Calculated properties

When ScCrRh4Al2 (space group P4/mmm) is calculated with r²SCAN, the Al 3p electron count per atom (filled states) is 2.2 and the EF-referenced center of mass of the occupied Al 3p partial DOS is -3.71 eV.
We ran r²SCAN on Cs3BeF5 (space group I4/mcm) and found that its nearest-neighbour Be–F distance is 1.56 Å and its nearest-neighbour Cs–F distance is 2.91 Å.
When ordered YTe0.2Se0.8 (space group C2/m) is calculated with r2SCAN+rVV10, the electric field gradient Vzz at Te is 3.22 ×10²¹ V/m² and the η of the EFG at Te is 0.43.
When Hf2NbZn3 (space group P4/mmm) is calculated with r²SCAN, the magnitude of the spin contribution to the niobium magnetic moment in the presence of SOC is 0.33 μB.
When Ac3MoN5 (space group I4/mcm) is calculated with r²SCAN, the ab-plane hole mass is 0.56 m₀ and the hole effective mass along the c axis is 19 m₀.
When SrPd4Ge (space group C2/m) is calculated with r²SCAN, the Sr 4d partial density of states at the Fermi level per eV per Sr atom is 0.32, the Pd 4d partial density of states at the Fermi level per eV per Pd atom is 0.36, the Ge 4s partial density of states at the Fermi level per eV per Ge atom is 0.11 and the Ge 4p partial density of states at the Fermi level per eV per Ge atom is 0.63.
We ran r²SCAN on Rb3KHg2F9 (space group P-3m1) and found that its Hg 5d partial density of states at the Fermi level per eV per Hg atom is 0.48 and its F 2p partial density of states at the Fermi level per eV per F atom is 0.20.
We ran HSE06 on CsY(SeO3)Cl2 (space group P21/c) and found that its calculated minimum direct band gap is 6.00 eV and its calculated E_gap with SO coupling is 5.95 eV.
When Rb2LiNpCl6 (space group Fm-3m) is calculated with HSE06, the calculated minimum direct band gap is 3.73 eV.
When RhGa2Sn (space group Cmcm) is calculated with r²SCAN, the DOS at EF with SOC is 0.29 per eV per atom.
When ThMgSn (space group I4/mmm) is calculated with r²SCAN, the nearest-neighbour Mg–Sn distance is 3.07 Å and the nearest-neighbour Th–Sn distance is 3.24 Å.
When V6PdPt (space group Pm-3) is calculated with r²SCAN, the bulk modulus is 196 GPa.
We ran r²SCAN on CaRu2As2 (space group I4/mmm) and found that its C_abs/V of a small sphere in water (400–700 nm) is 16 μm²/μm³ and its C_abs/V of a small sphere in water (700–1350 nm) is 6.6 μm²/μm³.
When Mg4In3 (space group P63/m) is calculated with r²SCAN, the optical reflectivity R at 450 nm is 89 %, the optical reflectivity R at 550 nm is 89 %, the optical reflectivity R at 633 nm is 89 % and the optical reflectivity R at 650 nm is 89 %.
When LaMgNi2Zn2 (space group P-3m1) is calculated with r²SCAN, the ε2 at 0.5 eV excluding the intraband (Drude) term is 68, the ε2 at 0.75 eV excluding the intraband (Drude) term is 56, the ε2 at 1 eV excluding the intraband (Drude) term is 43, the ε2 at 1.25 eV excluding the intraband (Drude) term is 34, the ε2 at 1.5 eV excluding the intraband (Drude) term is 28 and the ε2 at 2 eV excluding the intraband (Drude) term is 17.
When Ca3Pt8Ge (space group R3m) is calculated with r²SCAN, the interband ε2 averaged over 800–2500 nm is 35.
When Sr2LaPt9 (space group R-3m) is calculated with r²SCAN, the real dielectric function ε1(633 nm) is -7.8 and the ε″(633 nm) is 23.
We ran r2SCAN+rVV10 on NaYPuBr6 (space group P-31c) and found that its Y atomic magnetic moment μ(Y) is 0.07 μB and its Pu atomic magnetic moment μ(Pu) is 5.44 μB.
We ran r²SCAN on Ni2PtS4 (space group Imma) and found that its average Bader charge of Ni is 0.69 e, its average Bader charge of Pt is 0.52 e and its average Bader charge of S is -0.48 e.
We ran r2SCAN+rVV10 on K2Sn2S3 (space group I213) and found that its ΔHf is -0.9 eV atom⁻¹.
We ran r2SCAN+rVV10 on Cs2NaTlI4 (space group P2/m) and found that its electron band mass is 0.60 m₀.
We ran r²SCAN on C15 NdPt2 and found that its bulk modulus is 168 GPa.
When Rh2FeSn (space group I4/mmm) is calculated with r²SCAN, the ε2 at 3 eV excluding the intraband (Drude) term is 15 and the ε2 at 5 eV excluding the intraband (Drude) term is 6.6.
When BaPtZn2 (space group Cmcm) is calculated with r²SCAN, the optical reflectivity R at 450 nm is 43 %, the optical reflectivity R at 550 nm is 56 %, the optical reflectivity R at 633 nm is 61 % and the optical reflectivity R at 650 nm is 60 %.